When TiPtZn2 in Fm-3m is calculated with PBEsol, the E_f is -0.5 eV atom⁻¹.

We ran HSE06 on GaZnAgTe3 in I-42d and found that its computed direct gap E_g^dir is 1.40 eV.

We ran r2SCAN+rVV10 on Sc3SbTe2 in R-3m and found that its theoretical density is 5.60 g/cm3, its energy relative to the most stable decomposition products is -1 meV atom⁻¹, its cohesive energy of the solid is 4.72 eV atom⁻¹ and its DOS(E_F) is 0.50 per eV per atom.

We ran r²SCAN on Th2CI3 in C2/m (remark: the magnetic order is undecided) and found that its largest site-resolved magnetic moment is 0.03 Bohr magnetons, its saturation magnetisation μ_0M_s is 0.01 T and its modulus of the electron spin polarization P(E_F) is 38 %.

When ordered Mg0.25Hg0.25Zn0.5Se in I-42m is calculated with r²SCAN, the theoretical density is 5.55 g/cm3, the energy relative to the most stable decomposition products is 20 meV atom⁻¹ and the cohesive energy of the solid is 2.74 eV atom⁻¹.

We ran linear response in r2SCAN on V8N in P4_2/mnm and found that its dimensionless e-ph coupling constant is 0.63.

We ran Boltzmann equation in the hybrid HSE06 on GePN3 in P2_1 and found that its HSE06 BTE fraction of phonon thermal conductivity arising from intermode tunneling at 300 K is 0.12 %, its ratio of the largest to the smallest principal lattice thermal conductivity at 300 K calculated with the HSE06 hybrid functional is 1.31, its κ_L along the lowest-κ_L direction (HSE06, 300 K) is 50.42 W/m·K, its mean phonon Γ/ω (HSE06, 300 K) is 0.5 % and its direction-averaged lattice thermal conductivity κ_lat at 300 K from the HSE06 phonon BTE is 57.67 W/m·K.

We ran r²SCAN on lacunar spinel Nb4GaS8 and found that its theoretical density is 4.59 g/cm3, its energy relative to the most stable decomposition products is 22 meV atom⁻¹ and its cohesive energy of the solid is 5.21 eV atom⁻¹.